| Compound | Symmetry | Functional | Size of the spin moment per vanadium atom with spin-orbit interaction included [μB] |
|---|---|---|---|
| TaV₅C₆ | C2/m, No. 12 | r2SCAN | 0.27 |